the reaction CH3NC(CH3)NCH2* → CH3NC(CH3)NCH* + H* on Ru(0001) | optB88-vdW//rev-vdW-DF2 (remark: not checked against measurements) | surface reaction energy ΔE, each adsorbate in its own cell -0.07 eV
MoCl* + * → Mo* + Cl* on Mo(321), with * a surface site | r2SCAN+rVV10//rev-vdW-DF2 (remark: this method puts whole depositions too far uphill) | surface reaction energy ΔE, each adsorbate in its own cell -0.05 eV
dissociation of adsorbed CF3C(O)O into adsorbed CF2C(O)O and F on Rh(211) | r2SCAN+rVV10//rev-vdW-DF2 (remark: not checked against measurements; the slab's lower magnetic state isn't used) | surface reaction energy ΔE, each adsorbate in its own cell -0.48 eV
amorphous SiO2 with 4.1 Si-CH3 per nm², etch step (*O)3Si(CH3) + HF(g) + NH3(g) → (*O)2SiF(CH3) + *OH + NH3(g) (HF breaking the Si-O back bond, with NH3 as the proton's relay), at the Si that starts bonded to O at 1.62, O at 1.64, O at 1.67 and C at 1.85 Å, whose 1.62 Å bond breaks, 1.45 nm² cell | rev-vdW-DF2//r2SCAN+rVV10 (remark: not checked against measurements; may include the release of crowding strain; one patch of a glass that a learned potential made; one site of one small amorphous model) | reaction energy from separated reactants to separated products -0.15 eV | adsorbed product complex energy with respect to the isolated reactants -0.67 eV
the reaction CH2* → CH* + H* on Si/Ti-terminated C54-TiSi2(131) (axes a < b < c) | r2SCAN+rVV10//rev-vdW-DF2 (remark: not checked against measurements) | surface reaction energy ΔE, each adsorbate in its own cell 0.13 eV
dissociation of adsorbed SiF(CH3)2 into adsorbed Si(CH3)2 and F on Ir(111) | RPBE//rev-vdW-DF2 (remark: not checked against measurements) | surface reaction energy ΔE, each adsorbate in its own cell 1.05 eV